First-principles data

Compound  Symmetry  Case  Theory  Remark  Result
full-Heusler LiPd$_2$Ge  -  -  r²SCAN  -  DOS within ~0.4 eV of E$_F$ 0.441 states/eV per atom
(0 1 0) CaMgC$_4$ surface  Cm, no. 8  5.5 Å thick  HSE06@PBE  -  electron affinity (EA) 2.94 eV
(11$\bar{2}$0) Ba$_2$PCl surface  R$\bar{3}$m, no. 166  9.2 Å thick  PBEsol  -  surface energy 0.60 J/m2
(11$\bar{2}$0) Ga$_2$NP surface  P3m1, no. 156  7.1 Å thick  PBEsol  doubtful: it includes the strain energy of another functional's geometry  surface energy 0.43 J/m2